DFT results

[DFT (r2SCAN)] diffusion of the Si self-interstitial along the coincidence interface of Si-terminated CoSi2(111) with Ti(0001), 7:12 surface unit cells, twist angle 10.9°, in-plane strain in Ti of -2.2% and -2.2% (remark: this method missed its lab check; an idealized interface; may depend on the cell's width; metastable, as the host can rebuild around the defect; the host has moments that may be an artifact; the defect probably lies lower away from the interface; not relaxed in its magnetic state; the defect's lowest form includes an antisite, and might come apart; the interface was relaxed in a higher electronic state): segregation energy relative to the same defect in bulk CoSi₂ (negative = favourable) = -1.34 eV
[DFT (r2SCAN)] diffusion of the Co vacancy along the coincidence interface of Si-terminated CoSi2(111) with Ta-terminated WC-type TaN(0001), 7:12 surface unit cells, twist angle 10.9°, in-plane strain in TaN of -2.2% and -2.2% (remark: this method missed its lab check; an idealized interface): segregation energy relative to the same defect in bulk CoSi₂ (negative = favourable) = -0.64 eV
[RPBE] diffusion of the Co self-interstitial along the coincidence interface of Si-terminated CoSi2(111) with β-Si3N4(0001), 4:1 surface unit cells, twist angle 0°, in-plane strain in Si₃N₄ of -1.2% and -1.2% (remark: the same calculation in r2SCAN missed its lab check; an idealized interface; not relaxed in its magnetic state): segregation energy relative to the same defect in bulk CoSi₂ (negative = favourable) = 0.20 eV
[RPBE] diffusion of the Co self-interstitial along the Σ5 (310)[001] symmetric tilt grain boundary in fluorite CoSi2 (remark: not checked against measurements): segregation energy relative to the same defect in bulk CoSi₂ (negative = favourable) = -0.27 eV
[RPBE+D4] diffusion of the Si self-interstitial along the coincidence interface of Si-terminated CoSi2(111) with two sheets of graphene, matched at 3:7 surface cells, rotated by 10.9°, graphene strained by 0.1% and 0.1% (remark: the same calculation in r2SCAN missed its lab check; an idealized interface; the defect's lowest form includes an antisite, and might come apart; its dispersion energy is unsure): segregation energy relative to the same defect in bulk CoSi₂ (negative = favourable) = -1.80 eV
[DFT (PBEsol)] diffusion of the Co self-interstitial along the coincidence interface of Si-terminated CoSi2(111) with N-terminated wurtzite AlN(000-1), 9:13 surface unit cells, twist angle 13.9°, in-plane strain in AlN of 0.7% and 0.7% (remark: the same calculation in r2SCAN missed its lab check; an idealized interface): segregation energy relative to the same defect in bulk CoSi₂ (negative = favourable) = 0.16 eV